Calculated properties

Calculations on the reaction SiH4(g) → SiH3* + H* (dissociative adsorption; SiH3 goes to the P atom and H to the In atom) at two top atoms that surface each other across a trough (bare In and bare P) on InP(110) (clean surface) (1.47 nm² supercell) with r2SCAN+rVV10 yield an out-of-plane dipole moment change per cell from the starting surface to the transition state (outward positive) of 0.04 e Å and a change in the cell's outward dipole (with the products adsorbed, from the surface before the step) of 0.04 e Å.
With r2SCAN+rVV10, we obtain for the etch step (*Si)2(*SiH)SnF + HF(g) + H2O(g) → (*Si)2SnF2 + *SiH2 + H2O(g) (HF breaking the Sn-Si dimer bond, with H2O as the proton's relay; Sn in place of the reacting Si atom) on (100) silicon with a 2×1 dimer reconstruction and every dimer atom singly H-terminated (1.18 nm² surface cell) a change in surface-normal dipole per cell at the TS vs. the pre-reaction surface (outward positive) of 0.33 e Å, a q_Hirshfeld(reacting Sn, TS) of 0.39 e, a q_Hirshfeld(reacting Si, TS) of -0.03 e, a q_Hirshfeld(reacting F, TS) of -0.22 e, a q_Hirshfeld(reacting O, TS) of -0.13 e and a shift in the out-of-plane dipole per cell relative to the pre-step surface (positive toward vacuum, after reaction and loss of any volatile product) of -0.08 e Å.
Calculations on the etch step (*O)2SiF2 + FNO(g) → (*O)SiF3 + *ONO (FNO breaking the Si-O back bond) on α-quartz SiO₂(0001) slab terminated with 9.7 fluorine atoms per nm² (1.44 nm² surface cell) with r2SCAN+rVV10 yield an outward supercell dipole with surface-bound products minus that of the starting surface of 0.16 e Å.
With r2SCAN+rVV10, we obtain for the etch step (*Ge)(*GeH)2GeF + HF(g) + H2O(g) → (*Ge)(*GeH)GeF2 + *GeH2 + H2O(g) (HF breaking the Ge-Ge chain bond, with H2O as the proton's relay) on Ge(110) surface with each topmost Ge atom bonded to one H atom (1.36 nm² surface cell) a change in surface-normal dipole per cell at the TS vs. the pre-reaction surface (outward positive) of -0.06 e Å, a q_Hirshfeld(reacting F, TS) of -0.26 e, a q_Hirshfeld(reacting O, TS) of -0.19 e and a shift in the out-of-plane dipole per cell relative to the pre-step surface (positive toward vacuum, after reaction and loss of any volatile product) of -0.08 e Å.
With r2SCAN+rVV10, we obtain for the etch step (*N)2(*NH)ZrF + H2O(g) → (*N)2ZrF(OH)···*NH2 (H2O adding across the Zr-N back bond (to *NH); Zr in place of the reacting Si atom; the site also has a dative bond to *NH) on β-Si₃N₄(0001) with NH₂ and NH coverages of 6.0 and 6.0 nm⁻² (1.50 nm² surface cell) an outward supercell dipole with surface-bound products minus that of the starting surface of -0.04 e Å.
With r2SCAN+rVV10, we obtain for the etch step (*Ge)2Si(OH)2 + H2O(g) → (*Ge)Si(OH)3 + *GeH (H2O breaking the Si-Ge back bond; once the site has reacted with 1 H2O) on (100)-oriented Si₀.₅Ge₀.₅ with a 2×1 surface whose dimer atoms each carry one H (at the Si atom initially bonded to two O (1.64, 1.65 Å) and two Ge (2.38, 2.39 Å), 2.38 Å bond cleaved, 1.22 nm² surface cell) (remark: one random arrangement of the alloy) a change in surface-normal dipole per cell at the TS vs. the pre-reaction surface (outward positive) of -0.06 e Å, a q_Hirshfeld(reacting Ge, TS) of -0.10 e, a q_Hirshfeld(reacting Si, TS) of 0.39 e, a q_Hirshfeld(reacting O, TS) of -0.12 e, a q_Hirshfeld(reacting H, TS) of 0.14 e and an outward supercell dipole with surface-bound products minus that of the starting surface of -0.12 e Å.
Calculations on the reaction SiH3* + H* → SiH2* + H2(g) (elimination from an adsorbed fragment; the group's H leaves with the other site's H, and its Si atom bonds to that site) at two neighbouring top atoms (Si-SiH3 and Si-H) on 4H-SiC(0001) passivated with hydrogen except at the sites involved (0.98 nm² supercell) with r2SCAN+rVV10 yield an out-of-plane dipole moment change per cell from the starting surface to the transition state (outward positive) of -0.01 e Å and a difference in surface-normal dipole per cell, reacted surface without any gaseous product minus the step's starting surface (positive towards the vacuum) of 0.04 e Å.